Compound; Symmetry; Functional; Mean atomic volume [Å^3/atom]
Pt2Se4Te2Zr; P3m1, trigonal; rVV10; 25
MoRu2; I4/mmm, tetragonal; r²SCAN; 14
C2HgN2Se2; P21/c; LDA; 20
AlBGa2N3P; Pm, monoclinic; r²SCAN; 11